Simulation summary

formula	case	method	remark	reaction energy of the ligand's uptake [eV]
CuBr(110) surface	reaction Cu* + PMe3(g) → Cu(PMe3)* at a top Cu atom (originally bonded to 3 Br), 1.78 nm² supercell	r2SCAN+rVV10	not checked against measurements; the whole slab distorted, so it may not be the real surface	-1.53
ZnF2(110)	reaction Zn(acnac)* + F* + Hacnac(g) → Zn(acnac)2* + HF(g) (acnac = 4-iminopent-2-en-2-olate) at a top Zn atom (originally bonded to 5 F), 1.65 nm² cell	ωB97M-V//r2SCAN+rVV10	not checked against measurements; a state may be metastable	0.49
β-ZrF4(100) with one added ZrF4 unit	reaction Zr* + F* + CF3COOH(g) → Zr(CF3COO)* + HF(g) at the added Zr atom (originally bonded to 6 F), 1.54 nm² supercell	RPBE//r2SCAN+rVV10	not checked against measurements	0.21
anatase TiO2(101) fluorinated to 10.3 F per nm²	reaction Ti(NMe2)* + F* + Ga(NMe2)3(g) → Ti(NMe2)2* + GaF(NMe2)2(g) at a top Ti atom (originally bonded to 4 O and 2 F), 1.16 nm² supercell	rev-vdW-DF2//r2SCAN+rVV10	not checked against measurements; a state may be metastable	0.45
F-covered monoclinic ZrO2(-111), 18.0 F atoms/nm²	reaction Zr(CH3COO)* + F* + CH3COOH(g) → Zr(CH3COO)2* + HF(g) at a top Zr atom (originally bonded to 6 F; already out on the surface, 6.4 Å from its lattice site), restructured surface, 1.33 nm² supercell	RPBE//r2SCAN+rVV10	not checked against measurements; the surface has many rebuilt forms, and lower ones may exist; the surface is metastable, as it has a lower form	0.96
pristine rutile SnO2(110)	reaction Sn(OiPr)2* + iPrOH(g) → Sn(OiPr)3* + H* (on O) at a top Sn atom (originally bonded to 5 O), 1.29 nm² supercell	rev-vdW-DF2//r2SCAN+rVV10	not checked against measurements; a state may be metastable; sensitive to the slab's thickness	-0.71
α-AlF3(01-12) at its sixfold site	reaction Al(NMe3)* + NMe3(g) → Al(NMe3)2* at a top Al atom (originally bonded to 6 F), 1.92 nm² cell	r2SCAN+rVV10	not checked against measurements; a state may be metastable	0.35
ScF3(100) at its sixfold site	reaction Sc(NMe2)2* + F* + HNMe2(g) → Sc(NMe2)3* + HF(g) at a top Sc atom (originally bonded to 6 F), 1.62 nm² cell	r2SCAN+rVV10	not checked against measurements; a state may be metastable	2.13
CuCl(110)	reaction Cu(PEt3)* + PEt3(g) → Cu(PEt3)2* at a top Cu atom (originally bonded to 3 Cl), 1.60 nm² cell	rev-vdW-DF2//r2SCAN+rVV10	not checked against measurements; the whole slab distorted, so it may not be the real surface	-1.24
HfF4(100) surface	reaction Hf(THF)* + THF(g) → Hf(THF)2* at a top Hf atom (originally bonded to 6 F), 1.52 nm² supercell	rev-vdW-DF2//r2SCAN+rVV10	not checked against measurements	-0.81
LaCl3(10-10) surface	reaction La(CF3COO)* + Cl* + CF3COOH(g) → La(CF3COO)2* + HCl(g) at a top La atom (originally bonded to 8 Cl), 1.96 nm² supercell	r2SCAN+rVV10	not checked against measurements	-0.23
YF3(010) carrying one additional YF3 formula unit	reaction Y(acac)2* + F* + Sn(acac)2(g) → Y(acac)3* + SnF(acac)(g) at the added Y atom (originally bonded to 6 F), 1.66 nm² supercell	ωB97M-V//r2SCAN+rVV10	not checked against measurements	-0.16